Computed values

With r2SCAN meta-GGA, we obtain for an O-vacancy complex with 2 N in place of 2 neighboring O, near the interface between amorphous HfO2 and the amorphous In3GaZn2O8 beneath it (at a depth of 0.1 Å in amorphous HfO2 from interface 1) (remark: one site in one model; the glass itself may hold the carrier; involves a charge at which two N have bonded as N2 or its anion; the defect moves or rebonds away from this site; the same calculation in HSE06 missed its lab check) a +5/+3 trap level above the valence band edge of amorphous In3GaZn2O8 of 0.34 eV.